DFT results

formula	symmetry	case	theory	remark	result
SnGeSeTe	R3m	-1% (11-20) biaxial strain	LDA	doubtful: the gap is so narrow that the bands may be inverted	conduction-band effective mass 0.33 m0
niobium cobalt nickel silicide (Nb3Co2NiSi3)	P3m1	keeping the V3Co2NiSi3 lattice	GGA-PBE	-	mean NN distance 2.295 angstrom; mean Nb-site bond distance (CN = 10) 2.627 angstrom